r2SCAN predicts that LaAu5Ga2 (Immm, no. 71) has a calculated band gap of 0.00 eV.
HSE06 predicts that C3H9AlCl2OSi (P21/c) has a calculated band gap of 6.93 eV.
HSE06 gives La4GeSe3 (I4/mmm, no. 139) a calculated band gap of 0.00 eV.
HSE06 predicts that C5H8N6O (P-1, no. 2) has a calculated band gap of 4.16 eV.
r2SCAN gives Li3RhPa2Se6 (C2/m, no. 12) a calculated band gap of 0.00 eV.
r2SCAN gives Mg5Rh3 (I4/mmm, no. 139) a calculated band gap of 0.00 eV.
HSE06 gives HfCrGa2 (Pnma, no. 62) a calculated band gap of 0.00 eV.
r2SCAN gives Mg3FePd12 (P4/mmm) a calculated band gap of 0.00 eV.
HSE06 predicts that Mn2Al3Si2 (Cm) has a calculated band gap of 0.00 eV.
r2SCAN+rVV10 gives PbCdIn2Br6 (P4mm, no. 99) a calculated band gap of 2.61 eV.
r2SCAN gives Cu2HgF4 (C2/c, no. 15) a calculated band gap of 0.00 eV.
HSE06 gives Na3POS3 (Cmc21) a calculated band gap of 4.08 eV.
HSE06 predicts that C4H4O5N (P-1) has a calculated band gap of 4.08 eV.
r2SCAN gives Ti2V4Ga3N3 (C2/c) a calculated band gap of 0.00 eV.
HSE06 gives SrSnSe2 (Cm) a calculated band gap of 0.70 eV.
HSE06 predicts that TiV3S8 (P6_3mc, no. 186) has a calculated band gap of 0.15 eV.
HSE06 gives Cs2PdHg2H4 (I4/mmm, no. 139) a calculated band gap of 0.80 eV.
r2SCAN gives Ni6Rh5Cu (Cmmm) a calculated band gap of 0.00 eV.
HSE06 predicts that Ba4Ta3VO12 (Im-3m, no. 229) has a calculated band gap of 0.00 eV.
HSE06 predicts that FeCoRhPt (I-4m2) has a calculated band gap of 0.00 eV.
HSE06 gives BaSc(AsO4)2 (C2/m, no. 12) a calculated band gap of 0.00 eV.
r2SCAN predicts that Y3In5O12 (Ia-3d, no. 230) has a calculated band gap of 2.50 eV.
r2SCAN+rVV10 predicts that Cs3Pb2Br3Cl4 (Immm, no. 71) has a calculated band gap of 2.44 eV.
r2SCAN gives cadmium chlorapatite (Cd5(PO4)3Cl) a calculated band gap of 3.00 eV.
HSE06 predicts that CaTc2O8 (P-3m1) has a calculated band gap of 4.55 eV.
HSE06 predicts that RbBaPuO4 (I4mm, no. 107) has a calculated band gap of 2.75 eV.
HSE06 predicts that YbB2O4Cl (P-1, no. 2) has a calculated band gap of 3.02 eV.
HSE06 gives C13H13F2NO5 (P-1, no. 2) a calculated band gap of 3.23 eV.
HSE06 gives Mn2(AsO4)(OH) (Pnnm) a calculated band gap of 3.16 eV.
r2SCAN predicts that In3O3(PO4) (R3m, no. 160) has a calculated band gap of 2.72 eV.
r2SCAN predicts that Mg2Rh5Si2Sb (P4/mbm, no. 127) has a calculated band gap of 0.00 eV.
HSE06 gives TlSn2MoF8 (P-1) a calculated band gap of 2.69 eV.